Simulation summary

Crystal; System; Theory; Remark; q_Bader(Hf) [e]; net Bader charge of all ligands [e]; Outward atomic displacement of Hf [Å]; Minimum Hf-surface bond length [Å]; no. of Hf-surface bonds left
bare amorphous HfO2; top Hf atom (originally bonded to 5 O) carrying 1 CF3COO (the surface has 1 H on its O atoms), 1.19 nm² cell; r2SCAN+rVV10; one patch of a glass that a learned potential made; 2.73; -0.76; 0.10; 2.03; 5